Computed values

crystal, system, theory, remark, result
amorphous SiO2 with 4.1×10¹⁴ OH/cm², "reaction O-H* + Hf(OiPr)4 → O-Hf(OiPr)3* + iPrOH (Hf(OiPr)4 = tetraisopropoxohafnium) at a full inhibitor layer of (dimethylamino)trimethylsilane (bound by SiMe3(NMe2) + H* → SiC3H9* + C2H7N; 2.8 per nm²), 1.45 nm² cell, gas at 10 Pa", transition-state theory on r2SCAN+rVV10, not checked against measurements; one patch of a glass that a learned potential made; the slab has a lower form; with estimated vibrations, "activation energy for reaction out of the adsorbed state from the Arrhenius equation at 250 °C 1.09 eV; log₁₀ of the Arrhenius prefactor for the surface reaction starting from the adsorbed state, in s⁻¹, at 250 °C 9.6; common logarithm of the forward reaction rate coefficient (per second, from the adsorbed state) at 250 °C -0.9; log kb (base 10, backward reaction, s⁻¹) at 250 °C 10.1; lg of the reactive collision probability at the surface at 250 °C -13.9"
amorphous InGaZnO4, "O atom (neighbours Ga at 1.83 Å (which has 4 O), Zn at 1.93 Å (4 O), Zn at 1.98 Å (5 O); 3.64 Å from the defect) at an O vacancy holding one H (charge -1; as H on metal; the missing O was bonded to 1 In, 1 Ga and 1 Zn; nearest metals Ga at 1.4 Å, In at 1.7 Å, Zn at 2.2 Å, Zn at 3.3 Å and In at 3.5 Å)", r²SCAN, "not checked against measurements; a learned potential made the glass; metals trap two of the electrons, and in HSE06 such forms are almost never as stable as charge +1; without the cell's charged background, about 0.2 eV higher per unit of positive charge; with the core hole its sign may differ", initial-state O 1s binding energy relative to the average for oxygen in the defect-free film -0.38 eV; change in the atom's initial-state O 1s binding energy on introducing the defect -0.63 eV
rutile TiO2 with 1 Sc for Ti and 1 interstitial Li in 8 formula units, "lowest arrangement found, stress-free, space group P1", r2SCAN+rVV10, not checked against measurements, ECoN(Sc) 6; maximum displacement d_max of Sc from its ideal site 0.01 Å; maximum displacement d_max of O from its ideal site 0.23 Å; average length of the bonds to lithium 1.937 Å; minimum bond length around Li 1.821 Å; ECoN(Li) 5
"Si(100)-(2×1), with one F on each dimer atom", "etch step (*Si)2(*SiF)SiF + HF(g) → (*Si)(*SiF)SiF2 + *SiH (HF breaking the Si-Si back bond; biaxially strained by +2%), 1.23 nm² cell", r2SCAN+rVV10, -, newly formed Si–F bond distance in the product state 1.59 Å; newly formed Si–H bond distance in the product state 1.49 Å
Ir(111) surface with a 1/4 ML (2×2) oxygen overlayer in fcc hollow sites, "intact adsorbed benzotriazole, coverage 0.98 per nm²", r2SCAN on r2SCAN+rVV10 geometries, -, Φ (with adsorbate) 4.22 eV
gas-phase dissociation AsCl2(OEt)⁻ → AsCl2 + OEt⁻, -, ωB97M-V//ωB97X-D3(BJ), not checked against measurements, energy change on dissociation at 0 K 2.92 eV
"N adsorbed on clean Mo(100), coverage 7.6 nm⁻²", "reaction N(g) → N(surface), 0.79 nm² cell", rev-vdW-DF2//r2SCAN+rVV10, r2SCAN+rVV10 missed its lab check; r2SCAN+rVV10's magnetism here may be an artefact, mean energy of reaction for building up this coverage from zero -7.26 eV
amorphous InGaO_x (In/Ga = 1/5), "Ga atom (with a share of the trapped electrons; neighbours O at 1.92, 1.93, 2.00 and 2.15 Å; nearest metal Ga at 2.44 Å; 1.85 Å from the defect) at an O vacancy (charge 0; the missing O was bonded to 3 Ga; nearest metals Ga at 1.5 Å, Ga at 1.8 Å, Ga at 2.1 Å, Ga at 3.2 Å and Ga at 3.5 Å)", r2SCAN ΔSCF, not checked against measurements; a learned potential made the glass, Ga 2p XPS binding energy shift vs. the mean over Ga atoms in the defect-free film -0.60 eV
the gas-phase dissociative electron attachment e⁻ + ZnCl(NH2) → ZnCl + NH2⁻, -, r2SCAN-D4//ωB97X-D3(BJ), not checked against measurements, thermochemical threshold Eth(0 K) 2.80 eV
SiH3(NEt2) adsorbed on bare Ru(0001), "coverage 0.99 per nm², reacted: split into SiC4H10N (on Ru) and 3 × H (on Ru), 2 Si-H and 1 C-H bonds opened", r2SCAN+rVV10, -, "Bader charge of the adsorbate, summed over its original atoms -0.61 e; Φ(with adsorbate) − Φ(without adsorbate) -1.07 eV"
amorphous In-Ga-Zn oxide (In:Ga:Zn = 2:1:2), "O atom (bonded to 2 In and 2 Zn; 3.02 Å from the defect) at an O vacancy holding one H (charge -1; as H on metal; the missing O was bonded to 1 In, 1 Ga and 1 Zn; nearest metals Ga at 1.8 Å, Zn at 2.0 Å, In at 2.5 Å, Zn at 3.0 Å and Zn at 3.3 Å)", HSE06 on r2SCAN geometries, "such values missed their lab check; a learned potential made the glass; it may ionize in a larger cell; metals trap two of the electrons, and in HSE06 such forms are almost never as stable as charge +1; includes a lasting rearrangement of the glass", ¹⁷O quadrupole coupling constant (C_Q) 2.84 MHz
"lanthanum-doped zinc blende Ga0.75Sc0.25N, 8.33 at.% on the cation sublattice", "stress-free, one quasi-random Ga32Sc12La4N48 cell", r2SCAN+rVV10, -, ECN of N 3.7; average bond distance of N to its bonded neighbors 2.001 Å
pseudomorphic titanium on vanadium (100), -, RPBE, the same calculation in r2SCAN+rVV10 missed its lab check on wetting; the slab's magnetism may be an artefact, "wetting energy per atom for monolayer 1 (relative to unstrained bulk metal, negative if wetting is favorable) -0.42 eV; incremental formation energy per atom of layer 2 vs. unstrained bulk metal 0.21 eV; incremental formation energy per atom of layer 3 vs. unstrained bulk metal 0.05 eV; excess surface energy of the monolayer-covered substrate over the bare substrate, bulk-metal reference -0.74 J/m2; adsorption energy per atom of the first monolayer, free-atom reference (positive = exothermic) 5.24 eV; energy per atom to bury the first monolayer beneath the top substrate layer 0.80 eV"
gaseous TiF4(NHMe2), name: (dimethylamine)tetrafluorotitanium, ωB97M-V//ωB97X-D3(BJ), not checked against measurements, IE_v 11.13 eV; adiabatic ionization energy (AIE) with the cation as a loose complex of fragments 8.81 eV; vertical electron affinity 0.31 eV; adiabatic electron affinity EA_ad 1.25 eV; vertical detachment energy of the anion 2.08 eV
monoclinic hafnium(IV) oxide, "Mn-for-Hf substitution (MnHf), net spin 4 μB at charge +1 and 3 μB at charge 0", HISS, the spin is unsure, mass-weighted displacement ΔQ between charge states +1 and 0 3.10 amu^½ Å; ΔR_max between charge states +1 and 0 0.15 Å
β-Si3N4(0001) with surface densities of 6.0 nm⁻² for NH2 and 6.0 nm⁻² for NH, "band of the symmetric N-H stretch of hydrogen-bonded NH2 bonded to Si (the higher in wavenumber of 2 such; 2 modes per cell) at the reacting site after the step N-MoF5* + NH3 → N-MoF4(NH2)* + HF (earlier: MoF6 binds at N-H and loses F as HF; one surface proton had also moved), 1.5 nm² cell", GGA-PBEsol, "not checked against measurements; the product may have lower forms; rough, from few k-points", IR band intensity per simulation cell (sum over both field directions parallel to the surface) 280 km/mol
W(110) (clean surface), "reaction SiH2I2 → SiHI* + H* + I* (in which further bonds part too), 1.13 nm² cell, gas at 10 Pa", transition-state theory on rev-vdW-DF2//r2SCAN+rVV10, "this method missed its lab check on sticking probabilities; a lower, reacted state exists; an upper limit; no saddle was found", lg of the reactive collision probability at the surface at 250 °C 0.0
substitution of C2H3N3 for H2O in aqueous [Co(C2H3N3)(H2O)5]²⁺ to form [Co(C2H3N3)2(H2O)4]²⁺, "ligand, in any protonation state: 1,2,4-triazole", LC-ωPBE-D3(BJ)/SMD//B3LYP-D4 with no outer waters, the same calculation in ωB97M-V/SMD missed its lab check; the method's mean absolute error on like measurements is 8.8 log units, log K for binding at 25 °C 0.4
"(100)-(2×1) Si0.5Ge0.5 with a single H on each dimer atom, after trading 1.6 H per nm² for Br", 1.23 nm² cell, HSE06//r2SCAN+rVV10, one random arrangement of the alloy; r2SCAN+rVV10 missed its lab check on level shifts, "E_vac(modified) − E_vac(unmodified), each relative to the potential deep in the slab 0.38 eV"
"P21/c ZrO2 co-doped with 3.12% Al and 3.12% Ga on the cation sublattice, charge-compensated by vacancies on 1.56% of O sites", "stress-free, one quasi-random Zr30AlGaO63 cell", r2SCAN+rVV10, -, average transverse effective charge Z*T of Al 3.50 e; average transverse effective charge Z*T of Zr 5.25 e; average transverse effective charge Z*T of Ga 3.34 e; average transverse effective charge Z*T of O -2.61 e
fluorinated α-Al2O3(0001) with 10.2 F/nm², "reaction Al(py)* + 3 F* → Al vacancy + AlF3(py)(g) (py = pyridine) at a top Al atom (originally bonded to 3 F and 3 O), in a rebuilt form of the surface, 1.37 nm² cell", ωB97M-V//r2SCAN+rVV10, "not checked against measurements; a state may be metastable; the starting site has a lower form; the surface has many rebuilt forms, and lower ones may exist", energy cost of releasing the etch product from the surface into the gas phase 5.12 eV
the gas-phase dissociation RhF2(NH2) → RhF(NH2) + F, -, ωB97M-V//ωB97X-D3(BJ), not checked against measurements; a ground state's spin is unsure, 0 K bond dissociation energy 3.42 eV
SiH2SiH2* → 2 SiH2* on Co/Si-terminated CoSi(100), -, harmonic transition-state theory on optB88-vdW//rev-vdW-DF2, the same calculation in rev-vdW-DF2 missed its lab check on barriers; the saddle has no imaginary mode on a rigid slab, "log10 of the forward rate coefficient in s⁻¹ at 200 °C 7.1; log10 of the forward rate coefficient in s⁻¹ at 300 °C 8.2; log10 of the forward rate coefficient in s⁻¹ at 400 °C 8.9; log10 of the site-normalized backward rate constant in s⁻¹ at unit coverages, 300 °C 10.9"
surface reaction TaF2* + H* → TaF* + HF* on the Si-terminated TaSi2(10-12) surface, -, RPBE//rev-vdW-DF2, this method puts whole depositions too far uphill, energy of reaction with all species adsorbed separately 0.99 eV